Calculated properties

With HISS, we obtain for a (100) slab of V2Pd5 in C2/c (12.1 Å film) a magnetization M of 0.83 μ_B/atom.
Calculations on a (110) slab of CrRu5Al4 in P4/mmm (8.4 Å film) with PBEsol yield a magnetization M of 0.12 μ_B/atom.
Calculations on IrCoGe2 in Fm-3m with optB86b-vdW+SOC yield a magnetization M of 0.35 μ_B/atom.
With rev-vdW-DF2, we obtain for a nanosheet of VSn2Se6 in C2/m (1 layer) a magnetization M of 0.09 μ_B/atom.